Computed values

C2H6 on the (111) face of fluorinated bixbyite Y2O3 with 3.1 bridging F/nm², adsorbed without dissociation, 0.52/nm² by r2SCAN+rVV10 → shortest bond from adsorbate C to surface Y 3.13 Å, largest change in C-H bond length on adsorption 0.006 Å, largest change in C-C bond length on adsorption 0.000 Å
Zr in place of one Mo atom 4.0 Å below the stepped Mo(321) surface by rev-vdW-DF2 → height of Zr above the clean surface's top atoms -3.98 Å, displacement of Zr from the lattice site 0.02 Å, distance from Zr to the nearest Mo 2.76 Å, Bader charge of Zr 1.04 e, largest displacement of a host atom 0.10 Å
aqueous cleavage of the Zn-O bond of Zn(OH)(H2O)2-OSn(OH)3 (a cluster model of an oxide of In, Ga, Zn or Sn, such as IGZO or ITO) by H2O2 (keeping its O-O bond), 3 additional explicit water molecules, 1 M etchant, pathway in which the metal first binds the incoming group by LC-ωPBE-D3(BJ)/SMD//B3LYP-D4 (remark: this method missed its lab check; the change with temperature is unreliable; the metal has fewer neighbors than in many solids, so may react far more easily than its film; the metal may hold too few waters; ωB97M-V's barriers on metals are below measured ones; forms with a further bridge, which can be much lower, were left out) → log10 of the Eyring rate per bond in s⁻¹ (80 °C, 1 mol/L of etchant) 6.7
a free-standing (001) film of 6 cation layers cut from polar orthorhombic (Pca21) Hf0.5Zr0.5O2, polar axis c, Hf and Zr in alternate planes, with 2 H2O taken up on each face per 26 Å² cell, faces named by its polarization as cut by r2SCAN+rVV10 (remark: not checked against measurements; the film left that phase as it relaxed, and what it became depends on the search; sensitive to the arrangement of H; the k-mesh can miss a band edge) → ionisation energy (polarization's positive face) 5.06 eV, ionisation energy (polarization's negative face) 5.49 eV, electron affinity (polarization's positive face) 0.62 eV, electron affinity (polarization's negative face) 1.05 eV
clean Ru(0001) surface, band of the C-C stretch of CH3 bonded to C (2 modes per cell) at the reacting site after the step ZnEt* → Zn* + Et* (earlier: ZnEt2 dissociates at its bond to Et), cell area 1.0 nm² by r2SCAN+rVV10 (remark: not checked against measurements; the product may have lower forms) → infrared intensity (per cell, field normal to the surface) 1.4 km/mol
amorphous In-Ga-Zn oxide (In:Ga:Zn = 2:1:3), O atom (bonded to 4 Zn; 2.51 Å from the defect) at interstitial H (charge +1; as a hydroxyl; nearest metals In at 2.5 Å, Zn at 2.6 Å, In at 2.6 Å, Zn at 2.7 Å and Zn at 2.8 Å) by DFT-r2SCAN (remark: such values missed their lab check; a learned potential made the glass) → quadrupole coupling C_Q of ¹⁷O -2.26 MHz, field-gradient asymmetry η 0.75
amorphous InGa3Zn2O8 capped with amorphous Al2O3, In atom (bonded to 6 O at 2.05 to 2.49 Å; 2.5 Å from the defect's centre; 1.5 Å into the amorphous InGa3Zn2O8 from the interface) at an O vacancy with added 2 H (charge +2; 0.1 Å into the amorphous Al2O3 from the interface) in a stack by r2SCAN ΔSCF on HSE06 geometries (remark: atoms' shifts narrowly missed their lab check; one small model of the interface; includes a wider rearrangement of the stack) → core-level In 3d binding-energy shift (relative to the same atom without the defect) 0.79 eV
gas-phase DEA to PCl2(hmds) forming PCl2 + hmds⁻, hmds: bis(trimethylsilyl)amido by ωB97M-V//ωB97X-D3(BJ) (remark: not checked against measurements) → thermochemical threshold energy at 0 K 1.11 eV
a-In-Zn-O (cation ratio In:Zn = 1:5), Zn atom (bonded to 4 O at 1.91 to 2.05 Å) (the higher in coupling of 2 such), undefected host, quenched structure no. 4 by r2SCAN with semicore states (remark: such values missed their lab check; a learned potential made the glass) → quadrupole coupling C_Q of ⁶⁷Zn 23.6 MHz
the aqueous equilibrium [Hf(C2H3O2)(OH)5]²⁻ + C2H4O2 ⇌ [Hf(C2H3O2)2(OH)4]²⁻ + H2O, ligand, in any protonation state: acetate by PBE0-D3(BJ)/SMD//B3LYP-D4 with no outer waters (remark: not checked against measurements, and ωB97M-V/SMD's mean absolute error on binding constants is 9.3 log units) → log10 of the equilibrium constant at 25 °C 5.5
bare Al(111), Cl atom (in Cl3W; bonded to W, and to Al of the surface; one of 3 alike) of the adsorbed product of the step WCl4* → WCl3* + Cl* (earlier: WCl5 dissociates at its bond to Cl), coverage 0.91 per nm² by r2SCAN ΔSCF on r2SCAN+rVV10 geometries (remark: its lab check passed, but had no case like this; the product may have lower forms) → core-level Cl 2p3/2 binding energy (from the Fermi level, calibrated to one measured line) 198.97 eV
zinc-blende InP [F-43m], P on In's site next to P on In's site, charge +1, spin 1/2, about C1 symmetry, nucleus: In with 4 P at 2.54 to 2.59 Å, 6.42 Å from the atom with the most spin by DD-PBE0 on HSE06 geometries (remark: this charge is never the stable one) → net spin on the atom (in its Voronoi cell) 0.024 electrons
hexagonal tantalum nitride (TaN) [P-6m2], Ga diffusing by the vacancy mechanism, N-site substitutional–vacancy pair, vacancy also on the N site by DFT-r2SCAN → Bader charge of Ga (in the lowest state) -0.92 e, magnetic moment of Ga (in the lowest state) 0 μB, relaxation volume (in the lowest state) 13.3 Å³, shortest Ga-Ta distance (in the lowest state) 2.34 Å, shortest Ga-N distance (in the lowest state) 2.94 Å
SiO2(101) (α-cristobalite, 4.9 single silanols/nm²), band of the O-H stretch of weakly hydrogen-bonded OH bonded to Si (the lower in wavenumber of 2 such; one mode per cell) at the reacting site before the step O-H* + Hf(MeCp)2Me(OMe) → O-Hf(MeCp)Me(OMe)* + MeCpH, cell area 1.6 nm² by r2SCAN+rVV10 (remark: such values missed their lab check in r2SCAN+rVV10) → harmonic wavenumber 3697 cm-1, harmonic wavenumber with D in place of H 2693 cm-1
the reaction Ru(acac)2(CO)2* → Ru(acac)(CO)2* + acac* on Al-terminated RuAl(100) precovered with 1.9 CH3CH(CH2)CH3 per nm², 1.61 nm² cell, acac: acetylacetonate by harmonic transition-state theory on r2SCAN+rVV10//rev-vdW-DF2 (remark: the same calculation in rev-vdW-DF2 missed its lab check on clean surfaces' barriers; any barrier to entering the layer is left out; may be too fast, as any rise to the separated fragments isn't counted) → log10 of the reaction probability per collision from the gas (300 °C, if the layer doesn't block it) 0.0
aluminum nitride (AlN), Hf(Al)-V(N) pair, charge +1, spin 1/2, about Cs symmetry, nucleus: Al with 3 N at 1.88 to 1.91 Å, 3.01 Å from the atom with the most spin, mean of 2 alike by DFT-HSE06 → quadrupole coupling eQVzz/h of ²⁷Al 7.62 MHz, field-gradient asymmetry η 0.71, net spin on the atom (in its Voronoi cell) 0.151 electrons, net s spin on the atom (in its PAW sphere) 0.016 electrons, net p spin on the atom (in its PAW sphere) 0.031 electrons, net d spin on the atom (in its PAW sphere) 0.006 electrons